Calculated properties

We ran r2SCAN on the TiNiSi-type LaPtSn(001) surface [Pnma, no. 62] (top layer La, then PtSn) and found that its isotropic part of the surface stress tensor (positive for tension) is 2.3 N/m.

When the P₃Pd₃Sr₂(010) surface [Immm, no. 71] (top layer P3Pd3Sr2, then P3Pd3Sr2) is calculated with r2SCAN, the isotropic part of the surface stress tensor (positive for tension) is 1.1 N/m.